Computed values

r²SCAN gives cubic CuAlCr4S8 (F-43m) (at 600 K) a lattice heat conductivity of 6.6 W m-1 K-1, a κL (isotopically pure) of 6.6 W m-1 K-1, a κph with boundary scattering for 100 nm grains of 3.5 W m-1 K-1, a phonon thermal diffusivity of 2.9 mm²/s, a CV per unit volume of 2.28 MJ/(m³ K) and a heat-capacity-weighted mean anharmonic linewidth relative to frequency (%) of 1.9.
r²SCAN predicts that SnAs2O4 (P21/c) (at 300 K) has a lattice heat conductivity of 0.98 W m-1 K-1, a κL (isotopically pure) of 0.98 W m-1 K-1, a κph with boundary scattering for 100 nm grains of 0.85 W m-1 K-1, a phonon thermal diffusivity of 0.51 mm²/s, a CV per unit volume of 1.94 MJ/(m³ K) and a heat-capacity-weighted mean anharmonic linewidth relative to frequency (%) of 4.6.
r²SCAN gives α-GaAsO4 (at 300 K) an a-axis phonon thermal conductivity κph of 3.2 W m-1 K-1, a lattice thermal conductivity along the b axis of 3.2 W m-1 K-1 and a κph ∥ c of 5.7 W m-1 K-1.
r²SCAN+rVV10 gives trigonal HfTi2S6 (P-31m) (at 300 K) an a-axis phonon thermal conductivity κph of 6.0 W m-1 K-1, a lattice thermal conductivity along the b axis of 6.0 W m-1 K-1 and a κph ∥ c of 1.9 W m-1 K-1.
r²SCAN gives trigonal LiSrAlF6 (P-31c) (at 300 K) a lattice heat conductivity of 2.4 W m-1 K-1, a κL (isotopically pure) of 2.4 W m-1 K-1, a κph with boundary scattering for 100 nm grains of 2.0 W m-1 K-1, a phonon thermal diffusivity of 0.90 mm²/s, a CV per unit volume of 2.65 MJ/(m³ K) and a heat-capacity-weighted mean anharmonic linewidth relative to frequency (%) of 6.0. In experiments on it, the thermal conductivity is 3.3 W/(m K) (trigonal, 300 K).
r²SCAN gives orthorhombic Mn2CoGa (Imm2) (at 600 K) (remark: metallic, and in good metals electrons carry most of the heat; the lattice part leaves out scattering by electrons, so may be too high) an a-axis phonon thermal conductivity κph of 7.9 W m-1 K-1, a lattice thermal conductivity along the b axis of 7.1 W m-1 K-1 and a κph ∥ c of 6.0 W m-1 K-1.
r²SCAN+U predicts that NiZrTeO6 (P-31c) (at 600 K) has a lattice heat conductivity of 2.4 W m-1 K-1, a κL (isotopically pure) of 2.4 W m-1 K-1, a κph with boundary scattering for 100 nm grains of 2.0 W m-1 K-1, a phonon thermal diffusivity of 0.73 mm²/s, a CV per unit volume of 3.25 MJ/(m³ K) and a heat-capacity-weighted mean anharmonic linewidth relative to frequency (%) of 4.8.
r²SCAN gives gamma2-Mn5Al8 (R3m) (at 600 K) (remark: metallic, and in good metals electrons carry most of the heat; the lattice part leaves out scattering by electrons, so may be too high) a lattice heat conductivity of 1.5 W m-1 K-1, a κL (isotopically pure) of 1.5 W m-1 K-1, a κph with boundary scattering for 100 nm grains of 1.4 W m-1 K-1, a phonon thermal diffusivity of 0.55 mm²/s, a CV per unit volume of 2.78 MJ/(m³ K) and a heat-capacity-weighted mean anharmonic linewidth relative to frequency (%) of 4.2.
r²SCAN gives Sr2SnO2Se2 (C2/m) (at 600 K) an a-axis phonon thermal conductivity κph of 1.9 W m-1 K-1, a lattice thermal conductivity along the b axis of 2.1 W m-1 K-1 and a κph ∥ c of 1.4 W m-1 K-1.
r²SCAN predicts that orthorhombic CaTi2O5 (Pbam) (at 300 K) has a lattice heat conductivity of 3.4 W m-1 K-1, a κL (isotopically pure) of 3.4 W m-1 K-1, a κph with boundary scattering for 100 nm grains of 2.9 W m-1 K-1, a phonon thermal diffusivity of 1.3 mm²/s, a CV per unit volume of 2.64 MJ/(m³ K) and a heat-capacity-weighted mean anharmonic linewidth relative to frequency (%) of 3.4.
r²SCAN+U gives monoclinic Ga2CrMoO6 (C2/c) (at 300 K) a lattice heat conductivity of 25 W m-1 K-1, a κL (isotopically pure) of 26 W m-1 K-1, a κph with boundary scattering for 100 nm grains of 11 W m-1 K-1, a phonon thermal diffusivity of 9.5 mm²/s, a CV per unit volume of 2.69 MJ/(m³ K) and a heat-capacity-weighted mean anharmonic linewidth relative to frequency (%) of 0.59.
r²SCAN predicts that tetragonal Ca2OTe (P4/nmm) (at 600 K) has a lattice heat conductivity of 2.5 W m-1 K-1, a κL (isotopically pure) of 2.5 W m-1 K-1, a κph with boundary scattering for 100 nm grains of 2.1 W m-1 K-1, a phonon thermal diffusivity of 1.4 mm²/s, a CV per unit volume of 1.76 MJ/(m³ K) and a heat-capacity-weighted mean anharmonic linewidth relative to frequency (%) of 5.2.
r²SCAN gives trigonal AgSbTeO6 (P-31c) (at 600 K) an a-axis phonon thermal conductivity κph of 2.7 W m-1 K-1, a lattice thermal conductivity along the b axis of 2.7 W m-1 K-1 and a κph ∥ c of 0.58 W m-1 K-1.
r²SCAN predicts that HfZrRh2Sb2 (R3m) (at 600 K) has an a-axis phonon thermal conductivity κph of 6.9 W m-1 K-1, a lattice thermal conductivity along the b axis of 6.9 W m-1 K-1 and a κph ∥ c of 6.4 W m-1 K-1.
r²SCAN gives AuSbO4 (Cc) (at 300 K) an a-axis phonon thermal conductivity κph of 8.6 W m-1 K-1, a lattice thermal conductivity along the b axis of 7.0 W m-1 K-1 and a κph ∥ c of 14 W m-1 K-1.
r²SCAN predicts that Si (C2/m) (at 300 K) has an a-axis phonon thermal conductivity κph of 46 W m-1 K-1, a lattice thermal conductivity along the b axis of 85 W m-1 K-1 and a κph ∥ c of 60 W m-1 K-1. As measured, Si (Fd-3m) has a thermal conductivity of 157 W/(m K) (intrinsic, pure). As measured, Si (diamond, Fd-3m) has a thermal conductivity of 1.48 W/(cm K) (300 K).
r²SCAN+rVV10 gives tetragonal Ba4SnP4 (P4_2/nmc) (at 300 K) a lattice heat conductivity of 1.7 W m-1 K-1, a κL (isotopically pure) of 1.7 W m-1 K-1, a κph with boundary scattering for 100 nm grains of 1.0 W m-1 K-1, a phonon thermal diffusivity of 1.4 mm²/s, a CV per unit volume of 1.20 MJ/(m³ K) and a heat-capacity-weighted mean anharmonic linewidth relative to frequency (%) of 3.1.
r²SCAN predicts that NiRuSe4 (P21/c) (at 600 K) has an a-axis phonon thermal conductivity κph of 4.5 W m-1 K-1, a lattice thermal conductivity along the b axis of 5.3 W m-1 K-1 and a κph ∥ c of 5.3 W m-1 K-1.
r²SCAN+U gives monoclinic Co2TeO3 (C2/c) (at 600 K) an a-axis phonon thermal conductivity κph of 3.9 W m-1 K-1, a lattice thermal conductivity along the b axis of 1.4 W m-1 K-1 and a κph ∥ c of 2.5 W m-1 K-1.
r²SCAN gives rhombohedral RbErO2 (R-3m) (at 600 K) an a-axis phonon thermal conductivity κph of 4.7 W m-1 K-1, a lattice thermal conductivity along the b axis of 4.7 W m-1 K-1 and a κph ∥ c of 2.3 W m-1 K-1.
r²SCAN+rVV10 gives P2S7 (P21/c) (at 300 K) a κph ∥ c of 1.3 W m-1 K-1.
r²SCAN+U gives rhombohedral InCrO3 (R-3) (at 600 K) an a-axis phonon thermal conductivity κph of 6.6 W m-1 K-1, a lattice thermal conductivity along the b axis of 6.6 W m-1 K-1 and a κph ∥ c of 7.1 W m-1 K-1.
r²SCAN+rVV10 predicts that monoclinic Al4(P2S6)3 (C2) (at 600 K) has a lattice heat conductivity of 3.0 W m-1 K-1, a κL (isotopically pure) of 3.0 W m-1 K-1, a κph with boundary scattering for 100 nm grains of 2.2 W m-1 K-1, a phonon thermal diffusivity of 1.5 mm²/s, a CV per unit volume of 1.92 MJ/(m³ K) and a heat-capacity-weighted mean anharmonic linewidth relative to frequency (%) of 3.1.
r²SCAN gives Hf2N2Se (P63/mmc) (at 600 K) an a-axis phonon thermal conductivity κph of 9.8 W m-1 K-1, a lattice thermal conductivity along the b axis of 9.8 W m-1 K-1 and a κph ∥ c of 4.3 W m-1 K-1.